We ran DFT-r2SCAN on β-CoH2O2 (+1.6% biaxial strain in the (0001) plane) (remark: doubtful: the average over energy may be far from the value at the Fermi level itself, and can even change the other way) and found that its near-Fermi-level density of states (DOS, window half-width ≈ 0.2 eV) is 1.033 states/eV per atom.

When Sc2AlSb3 (P-6m2) is calculated with DFT-PBEsol, the atomic volume is 24.4 Å³/atom.

When a sheet of Cl2NiO8 (+1% biaxial strain in its plane) is calculated with DFT-PBEsol, the EA is 6.31 eV.

We ran PET-MAD-S 1.6+D3(BJ) (machine-learned potential) on Ba3CaCl8 (Pm-3m) and found that its ΔE_f is -2.96 eV per atom.

When O6SnSr2Ti (I4/m) (+3% uniaxial strain along [001]) is calculated with DFT-PBE, the electron effective mass is 0.55 m_e.

We ran DFT-PBE on HfNbO4 (Pmmn) (+0.5% biaxial strain in the (001) plane) and found that its longest O–X distance (X = first-shell neighbor) is 2.069 angstrom and its relative change in the (001) interplanar spacing is -0.278 %.

When cubic BTO is calculated with DFT-HSE06, the computed minimum direct energy gap is 3.167 eV. In experiments on it, the band gap is 3.41 eV (thermal gap from high-temperature equilibrium conductivity (above 600 C), conductivity minimum vs PO2).

When W4S5Se3 (Pm) (+2% biaxial strain in the (001) plane) is calculated with DFT (LDA), the electron effective mass is 0.43 m_e.

When AlInSb2 (P3m1) is calculated with DFT-r2SCAN (remark: without LO-TO splitting), the top zone-centre optical mode is 310 cm^-1.

When ZrSi3Ge4 (Pm) is calculated with PET-MAD-S 1.6 (machine-learned potential), the atomic volume is 19.4 Å³/atom.

We ran revTPSS on RhRu (R-3m) (-2.25% biaxial strain in the (11-20) plane) and found that its atomic volume is 13.2 Å³/atom.

We ran vdW-DF-C09 on Fe4Mn (I4/mmm) and found that its net magnetic moment μ is 1.85 μ_B/atom.

When ClSbSr2 (P3m1) is calculated with DFT-PBEsol (remark: doubtful), the directionally averaged hole effective mass (harmonic mean) is 0.915 m_e.

When HfNi3Sn3Ti2 (Imm2) is calculated with DFT-PBE, the unit cell dimension a is 4.249 angstrom, the unit cell dimension b is 12.74 angstrom, the cell length c is 6.014 angstrom, the density is 8.229 g/cm3, the average nearest-neighbor distance is 2.570 angstrom and the shortest bond length from Ni to its first coordination sphere is 2.553 angstrom.

When AgCuIn (P3m1) (on the lattice of NiCuIn) is calculated with DFT-PBE, the near-Fermi-level density of states (DOS, window half-width ≈ 0.2 eV) is 0.219 states/eV per atom and the average electron speed at the Fermi level is 12.77 10⁵ m/s.

When Au3Si (Fm-3m) is calculated with PET-OMAD-S (machine-learned potential), the atomic volume is 16.6 Å³/atom.